reaction MoCp(CO)2(NO)* → Mo(cyclo[CCHCHCHCH])(CO)2(NO)* + H* on Mo(321) precovered with 10.8 NH per nm², 1.67 nm² cell by RPBE//rev-vdW-DF2 (remark: the barrier may be far too high, as the path may not begin at the reactant's lowest pose) → energy of the activated complex relative to the reactant in the gas phase 1.82 eV
tetragonal intermetallic CuAl₂ in #140, (110) surface, C16 structure, 16.9 Å slab, relaxed in the 1×1 cell, cut between atomic planes 1.35 Å apart, with 1 Al per cell outermost on one side and 2 Al per cell on the other, on the side cut with 2 Al per cell outermost, for the outermost Al atom by DFT (r2SCAN) → out-of-plane displacement Δz from the bulk site (positive outward) -0.04 Å, displacement parallel to the surface from the ideal bulk site 0.01 Å, Bader charge 0.40 e, shortest aluminum-copper distance 2.561 Å
reaction of 1,3-cyclohexadiene (chd*) to cyclo[CH₂CHCHCHCHCH]* + H* on CO-covered Ru(0001) with 7.9 CO per nm², 1.02 nm² cell, chd: 1,3-cyclohexadiene by r2SCAN+rVV10//rev-vdW-DF2 (remark: the same calculation in rev-vdW-DF2 missed its lab check on clean surfaces' barriers; any barrier to entering the layer is left out) → energy of the activated complex relative to the reactant in the gas phase -2.07 eV
reaction of [VO(H₃SiO₄)(OH)(H₂O)₃]⁺ with H₄SiO₄ in water to give [VO(H₃SiO₄)₂(H₂O)₃]⁺ and H₂O, ligand, in any protonation state: silicate by LC-ωPBE-D3(BJ)/SMD//B3LYP-D4 with no outer waters (remark: not checked against measurements, and ωB97M-V/SMD's mean absolute error on binding constants is 9.3 log units) → base-10 logarithm of the equilibrium constant at 25 °C -0.5
the aqueous cleavage of the Si-Si bond of SiH2(NH2)-SiH3 (a cluster model of silicon-rich nitride) by HF, 3 further explicit waters, etchant at 1 mol/L, associative path by r2SCAN-D4/SMD//B3LYP-D4 (remark: this method missed its lab check; the change with temperature is unreliable; probably overstates the barrier, as another protonated group would leave first) → decadic logarithm of the Eyring–Polanyi rate per bond in s⁻¹ at 80 °C with etchant at 1 mol dm⁻³ 0.6
F_i point defect near the interface of a-HfO₂ on a-In₃GaZn₂O₈, 0.6 Å into the amorphous HfO2 from interface 2, bonded to 1 Hf at charge +1, bonded to 2 Hf at charge -1 by DFT (r2SCAN) (remark: one site in one model; a metastable level in HSE06; includes a wider rearrangement of the stack; not converged with the cell's size; the same calculation in HSE06 missed its lab check) → thermodynamic transition level ε(0/-1) relative to the valence band maximum of amorphous In₃GaZn₂O₈ 0.40 eV
amorphous indium gallium zinc oxide with an atomic ratio of In:Ga:Zn = 1:4:1, O atom (bonded to 1 In and 2 Ga; 3.20 Å from the defect) at an O vacancy (charge +2; the missing O was bonded to 3 Ga; nearest metals Ga at 2.4 Å, Ga at 2.8 Å, Ga at 2.9 Å, Ga at 3.2 Å and Ga at 3.3 Å) by HSE06 on r2SCAN geometries (remark: such values missed their lab check; a learned potential made the glass; includes a lasting rearrangement of the glass) → C_Q(¹⁷O) 5.42 MHz
bare (0001) β-Si₃N₄, C atom (bonded to N and 3 C; C-N 1.48 Å, C-C 1.54 to 1.57 Å) of intact adsorbed W(NtBu)2(NMe2)2, coverage 0.67 per nm² by PBEsol ΔSCF on r2SCAN+rVV10 geometries (remark: its lab check passed, but had no case like this; the surface is metastable, as it has a lower form; partly dissociated, with a bond stretched by over 18%) → C 1s binding energy (referenced to the vacuum level of the adsorbate-free surface, calibrated to one measured line) 292.54 eV
amorphous indium-gallium oxide (2:1 In:Ga), O atom (bonded to 3 In and 1 Ga; 2.40 Å from the defect) at interstitial H (charge -1; as a hydroxyl; nearest metals In at 2.5 Å, In at 2.6 Å, In at 2.7 Å, Ga at 2.8 Å and Ga at 3.1 Å) by HSE06 on r2SCAN geometries (remark: such values missed their lab check; a learned potential made the glass; metals trap two of the electrons, and in HSE06 such forms are almost never as stable as charge +1; includes a lasting rearrangement of the glass) → C_Q(¹⁷O) -2.31 MHz
amorphous In-Ga-Zn oxide (In:Ga:Zn = 1:1:4), O vacancy with one H 2.3 Å away (charge 0; as H on metal; the missing O was bonded to 1 In and 3 Zn; the metals nearest to the vacant site are Zn at 1.7 Å, Zn at 1.8 Å, Zn at 1.8 Å, In at 2.3 Å and Ga at 3.6 Å) by HSE06 on r2SCAN geometries (remark: not checked against measurements; a learned potential made the glass; it may ionize in a larger cell; this form is never the stable one in HSE06) → RMS field spread σ_B of the whole In, Ga and H EPR hyperfine pattern about its center of gravity 15.1 mT, second-moment width √M_2 of the full In, Ga and H ESR hyperfine envelope omitting the nucleus with the largest share of M_2 8.7 mT, spin-density participation ratio normalised to a cell of about 160 atoms 0.067
clean (101)-oriented anatase-type TiO₂ surface, surface Ti atom (bonded to 5 O, and to Cl of the adsorbate; 0.7 Å below the adsorbate-free surface's top heavy atom) beside reacted SiH2Cl2 (split into ClH2Si (on O and Ti) and Cl (on Ti)), coverage 0.86 per nm² by r2SCAN on r2SCAN+rVV10 geometries (remark: other products may be lower) → ground-state QTAIM charge of Ti 2.29 e
bare Cu(111), Cl atom (bonded to Al, and to Cu of the surface; Cl-Al 2.17 Å, Cl-surface Cu 2.56 Å; one of 2 alike) of intact adsorbed Al2Cl6, coverage 1.14 per nm² by r2SCAN on r2SCAN+rVV10 geometries (remark: partly dissociated, with a bond stretched by over 18%; at best metastable, as a reacted form is lower) → ground-state QTAIM charge of Cl -0.76 e, q_Bader(Cl) with the core hole (hole charge included) -0.08 e, change in adsorbate Bader electron population from the ground state to the core-hole state (overestimates electron transfer) 0.45